ZrOS (P213), (001) surface, 11.5 Å film
functional: PBE
surface energy: 1.3 J/m²

α-zirconium, (11-20)-oriented surface, 6.4 Å slab
functional: r2SCAN+rVV10
remark: doubtful: it includes the strain energy of another functional's geometry
surface energy: 2.0 J/m²
measured: Zr (α (hcp), P63/mmc): mean surface energy 1.9 J/m²

Pb2Pd (I4/mcm), (101)-oriented surface, 4.4 Å slab
functional: PET-OMat-S (machine-learned potential)
surface energy: 0.5 J/m²

FePtSi2 (P21), (001)-oriented surface, 9.4 Å slab
functional: PBE
remark: doubtful
surface energy: 1.5 J/m²

orthorhombic PtSi (Pnma), (010) surface, 3.6 Å film
functional: PBEsol
surface energy: 1.4 J/m²

Ge3SSeTe (Cm), (010)-oriented surface, 4.0 Å slab
functional: PW91
surface energy: 0.2 J/m²

Si4TaTi (F222), (110)-oriented surface, 6.2 Å slab
functional: PBEsol
surface energy: 2.7 J/m²

P2TaV (Imm2), (100)-oriented surface, 6.5 Å slab
functional: vdW-DF
remark: doubtful: it includes the strain energy of another functional's geometry
surface energy: 2.5 J/m²

ordered W0.5Mo0.5 (Cmmm), (010)-oriented surface, 8.9 Å slab
functional: WC
remark: doubtful: it includes the strain energy of another functional's geometry
surface energy: 3.3 J/m²

Al3Ni (Pm-3m), (111)-oriented surface, 11.1 Å slab
functional: PBEsol
remark: doubtful: it includes the strain energy of another functional's geometry
surface energy: 0.8 J/m²

In3P2Sb (Imm2), (100)-oriented surface, 8.7 Å slab
functional: PBE+D4
surface energy: 0.6 J/m²

alpha-titanium monoxide, (100)-oriented surface, 16.7 Å slab
functional: SevenNet-0 (machine-learned potential)
surface energy: 1.1 J/m²

niobium (Nb), (111)-oriented surface, 7.5 Å slab
functional: LDA
surface energy: 2.7 J/m²
measured: Nb (Im-3m): mean surface energy 2.1 J/m² (high temperature, near melting point)

ReW2 (Fmmm), (001)-oriented surface, 19.8 Å slab
functional: PBEsol
remark: doubtful: it includes the strain energy of another functional's geometry
surface energy: 3.7 J/m²

CoNiSi2 (Pmm2), (110)-oriented surface, 6.5 Å slab
functional: PBE
remark: doubtful: it includes the strain energy of another functional's geometry
surface energy: 1.4 J/m²

BiNbTe4 (Imma), (110) surface, 11.4 Å film
functional: SevenNet-l3i5+D3(BJ) (machine-learned potential)
surface energy: 0.3 J/m²

TiO2 (P6222), (10-11) surface, 7.8 Å film
functional: PBE
remark: doubtful: it includes the strain energy of another functional's geometry
surface energy: 0.3 J/m²
measured: TiO2 (rutile, P42/mnm): mean surface energy 2.2 J/m² (surface enthalpy)

AuCu (P-6m2), (11-20)-oriented surface, 7.1 Å slab
functional: PBE
surface energy: 1.0 J/m²

cubic double perovskite Ba2CaMoO6, (110)-oriented surface, 6.0 Å slab
functional: PET-MAD-S 1.6+D3(BJ) (machine-learned potential)
surface energy: 1.2 J/m²

Co2HfSi2 (I4/mmm), (100) surface, 3.7 Å film
functional: PBEsol
surface energy: 2.6 J/m²

GeSiTaTi (Pmn21), (100)-oriented surface, 5.2 Å slab
functional: PBE
surface energy: 1.6 J/m²

Mo2W (Fmmm), (010)-oriented surface, 11.1 Å slab
functional: CHGNet 0.3.0 (machine-learned potential)
surface energy: 2.0 J/m²

TaNbSe8 (P422), (100) surface, 5.9 Å film
functional: PBE
remark: doubtful: it includes the strain energy of another functional's geometry
surface energy: 0.0 J/m²

ordered Cd0.2Zn0.8Te (I-4m2), (100)-oriented surface, 6.6 Å slab
functional: PBE
surface energy: 0.2 J/m²